PBEsol predicts that Mn substituting for Ru (site 6 of 6) in Ru3IrCo3 [P3m1] (16.7% Mn) has a unit cell dimension a of 2.625 Å, a cell parameter along the c axis of 28.49 Å, an avg. dopant–NN distance (12 neighbors) of 2.537 Å and a ΔV_atom/V_atom of -1.714 %.

r²SCAN gives neutral Al on the Ni site (Al_Ni) in Ti2NiAl [I4/mmm, tetragonal] (32-atom simulation cell) a mean outward relaxation of the nearest neighbours around the defect of 0.085 Å and a largest displacement of a host atom of 0.093 Å.